Calculated properties

DFT-r2SCAN gives metastable RuAl(110)/O-terminated α-quartz SiO₂(0001) coincidence interface with Co substituting for Ru (substituting for Ru 0.7 Å from the interface plane, one solute atom per 1.26 nm², matched at 10:6 surface cells, rotated by 0°, SiO2 strained by 1.1% and -1%) (remark: not checked against measurements; an idealized interface, with no sites tried inside the SiO2; the partner has distorted; the clean interface may be only metastable; the host has moments that may be an artifact; the interface was relaxed in a higher electronic state) a segregation energy from a substitutional site in bulk RuAl (negative if bound) of -0.47 eV. RPBE gives W substituting for Al at the coincidence interface of RuAl(110) with Ti-terminated TiN(111) (one solute atom per 1.64 nm², matched at 13:21 surface cells, rotated by 11.3°, TiN strained by 1.7% and -1.2%) (remark: not checked against measurements; an idealized interface, with no sites tried inside the TiN) a segregation energy from a substitutional site in bulk RuAl (negative if bound) (most stable site) of 0.10 eV. DFT-r2SCAN gives Mo substituting for Ru at the coincidence interface of RuAl(110) with Ta-terminated WC-type TaN(0001) (substituting on the most open Ru site, one solute atom per 1.51 nm², matched at 6:10 surface cells, rotated by 24.7°, TaN strained by 1.6% and -0.5%) (remark: not checked against measurements; an idealized interface, with no sites tried inside the TaN) a segregation energy from a substitutional site in bulk RuAl (negative if bound) of 0.13 eV. DFT-r2SCAN predicts that Co substituting for Ru at the Σ9 (221)[1-10] symmetric tilt grain boundary in CsCl-type RuAl (substituting on the most open Ru site, one solute atom per 0.80 nm²) (remark: not checked against measurements) has a segregation energy from a substitutional site in bulk RuAl (negative if bound) of 0.39 eV.